Calculated properties

Formula & Case & Theory & Remark & ΔE$_B$(Ca 2p) relative to Ca_Ga (q = -1) [eV] & Initial-state Ca 2p binding-energy shift with respect to the Ca_Ga defect with charge -1 [eV] & Final-state relaxation contribution to the Ca 2p BE shift (reference: Ca on the Ga sublattice at charge -1) [eV] \\
\hline
GaN & calcium atom occupying a gallium lattice site adjacent to a sulfur atom occupying a nitrogen lattice site (CaGa–SN), charge 0, atom: Ca with 4 N at 2.19 to 2.56 Å and 1 S at 2.53 Å, part of the defect & r2SCAN ΔSCF & such values missed their lab check, which had only other elements & 0.28 & 0.38 & -0.10 \\